BaSbO3 (space group C2/m); DFT (PBEsol) (remark: doubtful: the cell is unstable against strain in DFT); bulk modulus B: 139 GPa